Simulation summary

Formula; Space group; Functional; Formation energy [eV per atom]
CrAsS4; C2/m; r2SCAN+rVV10; -0.5
TaRhCu4; F-43m; PBEsol; -0.1